{"formula": "monoclinic Ta₅Nb₂MoC₈", "sg": "C2/m", "case": "point defect W_Nb, 1 in 4", "xc": "PBEsol", "density of states within about 0.4 eV of the Fermi energy [states/eV per atom]": 0.335}
{"formula": "tetragonal Ir₅Ge₇", "sg": "I4mm", "case": "point defect Vac_Ge⁰ (site 2 of 3), 36-atom cell", "xc": "r²SCAN", "density of states within about 0.4 eV of the Fermi energy [states/eV per atom]": 0.391}
{"formula": "orthorhombic Sr₂Ni₄MgZn₅", "sg": "Cmmm", "xc": "AM05", "density of states within about 0.4 eV of the Fermi energy [states/eV per atom]": 0.516}
{"formula": "tetragonal Cr₈Rh", "sg": "I4/mmm", "xc": "MS-PBEl", "density of states within about 0.4 eV of the Fermi energy [states/eV per atom]": 0.920}
{"formula": "tetragonal In₄SbTe₃", "sg": "I4/mmm", "xc": "OFR2", "density of states within about 0.4 eV of the Fermi energy [states/eV per atom]": 0.356}
{"formula": "Ca2MgNi4Sb3", "sg": "P-4m2", "case": "neutral Ni-on-Sb antisite (4-fold site), 30-atom cell", "xc": "r²SCAN", "density of states within about 0.4 eV of the Fermi energy [states/eV per atom]": 0.648}
{"formula": "orthorhombic Hf₂ZrCrN₄", "sg": "Pmmm", "xc": "HSE06", "density of states within about 0.4 eV of the Fermi energy [states/eV per atom]": 0.230, "spin polarization P close to the Fermi level [%]": 0.93, "modulus of rigidity (Hill average) [GPa]": 172.7, "polycrystalline Young's modulus (Hill) [GPa]": 421.2, "largest atomic spin magnetic moment [μ_B]": 2.931, "νH": 0.219}
{"formula": "rhombohedral Mg₂LaCo₉", "sg": "R3̄m", "xc": "HSE06", "density of states within about 0.4 eV of the Fermi energy [states/eV per atom]": 0.463, "spin polarization P close to the Fermi level [%]": -39.22, "largest atomic spin magnetic moment [μ_B]": 1.990}
{"formula": "trigonal NbW₃Se₇Te", "sg": "P3m1", "xc": "rev-vdW-DF2", "density of states within about 0.4 eV of the Fermi energy [states/eV per atom]": 0.272}
{"formula": "κ-carbide Co₃AlC", "case": "point defect Si_Al, 25% Si", "xc": "r²SCAN", "density of states within about 0.4 eV of the Fermi energy [states/eV per atom]": 0.669}
{"formula": "Y₂Mo₂O₇ pyrochlore", "case": "point defect Br_O (next to 4 Y), 1 in 28", "xc": "r²SCAN", "density of states within about 0.4 eV of the Fermi energy [states/eV per atom]": 0.209, "spin polarization P close to the Fermi level [%]": 99.96, "total magnetic moment per cell [μ_B]": 17, "largest atomic spin magnetic moment [μ_B]": 1.471}
{"formula": "tetragonal MgTi₂Sn", "sg": "P4/mmm", "xc": "HISS", "density of states within about 0.4 eV of the Fermi energy [states/eV per atom]": 0.551, "modulus of rigidity (Hill average) [GPa]": 69.03, "polycrystalline Young's modulus (Hill) [GPa]": 168.4, "C11 [GPa]": 166.3, "C12 [GPa]": 71.09, "C13 [GPa]": 68.31}
{"formula": "V3Mo5N8", "sg": "P-3m1", "case": "Cl substituting for N (next to 3 Mo and 3 V), 1 in 16", "xc": "optB88-vdW", "density of states within about 0.4 eV of the Fermi energy [states/eV per atom]": 0.461}
{"formula": "tetragonal Hf₂ZrIr₉", "sg": "P4/mmm", "case": "point defect Ta_Hf, 1 in 4", "xc": "r²SCAN", "density of states within about 0.4 eV of the Fermi energy [states/eV per atom]": 0.638}
{"formula": "Zr3TiTe8", "sg": "C2/m", "case": "neutral Te vacancy (site 1 of 4), 24-atom cell", "xc": "rVV10", "density of states within about 0.4 eV of the Fermi energy [states/eV per atom]": 0.572}
{"formula": "tetragonal Ca₅Ge₃", "sg": "I4/mcm", "case": "point defect Al_Ge (9-fold site), 1 in 12", "xc": "PBEsol", "density of states within about 0.4 eV of the Fermi energy [states/eV per atom]": 0.490}
{"formula": "L12 TiAl3", "sg": "Pm-3m", "case": "Cd substituting for Ti, 11.1% Cd", "xc": "LDA", "density of states within about 0.4 eV of the Fermi energy [states/eV per atom]": 0.479}
{"formula": "EuAg4In8", "sg": "C2/m", "case": "neutral In vacancy (site 2 of 4), 26-atom cell", "xc": "HSEsol", "density of states within about 0.4 eV of the Fermi energy [states/eV per atom]": 0.294, "spin polarization P close to the Fermi level [%]": 0.49, "total magnetic moment per cell [μ_B]": 14.19, "largest atomic spin magnetic moment [μ_B]": 7.011}
{"formula": "trigonal TaSi₄C₅", "sg": "P3m1", "case": "point defect Bi_Ta, 1 in 4", "xc": "PBEsol", "density of states within about 0.4 eV of the Fermi energy [states/eV per atom]": 0.178}
{"formula": "MgSc2Pd4Sn", "sg": "R-3m", "case": "neutral Sn vacancy, 32-atom cell", "xc": "r²SCAN", "density of states within about 0.4 eV of the Fermi energy [states/eV per atom]": 0.491}
{"formula": "tetragonal LaRuSn₃", "sg": "I4mm", "case": "point defect In_Sn (6-fold site), 1 in 15", "xc": "r²SCAN", "density of states within about 0.4 eV of the Fermi energy [states/eV per atom]": 0.442}
{"formula": "tetragonal Zr₄MoIr₃", "sg": "I4/mmm", "case": "point defect Vac_Zr⁰, 32-atom cell", "xc": "HSE06", "density of states within about 0.4 eV of the Fermi energy [states/eV per atom]": 0.316}
{"formula": "tetragonal HfTi₄NbN₆", "sg": "P4/mmm", "case": "point defect Mn_Ti (site 2 of 2), 1 in 16", "xc": "PBEsol", "density of states within about 0.4 eV of the Fermi energy [states/eV per atom]": 0.426, "spin polarization P close to the Fermi level [%]": 2.90, "total magnetic moment per cell [μ_B]": 3.711, "largest atomic spin magnetic moment [μ_B]": 3.354}
{"formula": "hexagonal TiFeAs", "sg": "P6̄2m", "xc": "rSCAN", "density of states within about 0.4 eV of the Fermi energy [states/eV per atom]": 0.745}
{"formula": "Sr2N2I", "sg": "C2/c", "case": "P substituting for N, 1 in 12", "xc": "HISS", "remark": "doubtful: the cells may differ in a second way, such as a distortion that only some of them made, so their differences needn't come from the stated change", "density of states within about 0.4 eV of the Fermi energy [states/eV per atom]": 0.057}
{"formula": "hexagonal TiNiSi", "sg": "P6̄2m", "case": "point defect Ga_Si (next to 3 Ni and 6 Ti), 1 in 9", "xc": "PBEsol", "density of states within about 0.4 eV of the Fermi energy [states/eV per atom]": 0.695}
{"formula": "tetragonal Mg₅Ag₄Cu", "sg": "P4/mmm", "xc": "r²SCAN", "remark": "doubtful", "density of states within about 0.4 eV of the Fermi energy [states/eV per atom]": 0.255}
{"formula": "tetragonal FeRh₂S₄", "sg": "I4₁/amd", "xc": "mBEEF", "density of states within about 0.4 eV of the Fermi energy [states/eV per atom]": 0.646}
{"formula": "Au3SnSb2", "sg": "I4/mmm", "case": "Ga substituting for Sn, 1 in 5", "xc": "HSE06", "density of states within about 0.4 eV of the Fermi energy [states/eV per atom]": 0.377}
{"formula": "hexagonal CaAl₂Si₂", "sg": "P6₃/mmc", "case": "point defect Pb_Si, 1 in 12", "xc": "r²SCAN", "density of states within about 0.4 eV of the Fermi energy [states/eV per atom]": 0.156}
{"formula": "monoclinic YCo₄Ni₈", "sg": "C2/m", "case": "point defect Co_Ni⁰ (10-fold site), 26-atom cell", "xc": "PBEsol", "density of states within about 0.4 eV of the Fermi energy [states/eV per atom]": 1.386, "spin polarization P close to the Fermi level [%]": -62.75, "total magnetic moment per cell [μ_B]": 20.98, "largest atomic spin magnetic moment [μ_B]": 1.636}
{"formula": "monoclinic La₄GaSb", "sg": "C2/c", "case": "point defect La_Sb⁰, 24-atom cell", "xc": "HSEsol", "density of states within about 0.4 eV of the Fermi energy [states/eV per atom]": 0.867}